DFT results

- CaCu2P2 (space group I4/mmm): r2SCAN+rVV10 Vzz(Cu) -0.50 10²¹ V/m², copper quadrupole asymmetry parameter 0.00, quadrupole resonance frequency ν_NQR of ⁶³Cu 1.34 MHz, quadrupolar coupling constant CQ of copper-63 2.68 MHz
- RaCuP (space group P6_3/mmc): r2SCAN+rVV10 Vzz(Cu) 12.75 10²¹ V/m², copper quadrupole asymmetry parameter 0.00, quadrupole resonance frequency ν_NQR of ⁶³Cu 33.91 MHz, quadrupolar coupling constant CQ of copper-63 67.82 MHz
- Li3CuSi (space group P-6m2): r2SCAN+rVV10 Vzz(Cu) 5.53 10²¹ V/m², copper quadrupole asymmetry parameter 0.00, quadrupole resonance frequency ν_NQR of ⁶³Cu 14.70 MHz, quadrupolar coupling constant CQ of copper-63 29.41 MHz
- BaCuSi (space group P6_3/mmc): r2SCAN+rVV10 Vzz(Cu) 4.35 10²¹ V/m², copper quadrupole asymmetry parameter 0.00, quadrupole resonance frequency ν_NQR of ⁶³Cu 11.56 MHz, quadrupolar coupling constant CQ of copper-63 23.12 MHz
- YCuO3 (space group P6_3/mmc): r2SCAN+rVV10 Vzz(Cu) 10.52 10²¹ V/m², copper quadrupole asymmetry parameter 0.00, quadrupole resonance frequency ν_NQR of ⁶³Cu 27.97 MHz, quadrupolar coupling constant CQ of copper-63 55.95 MHz